Calculated properties

* ordered BeSe₀.₁₂₅S₀.₈₇₅ [F4̄3m]: LDA (remark: doubtful: it includes the strain energy of another functional's geometry) mixing energy relative to BeSe and BeS in the F4̄3m structure 6.548 meV atom⁻¹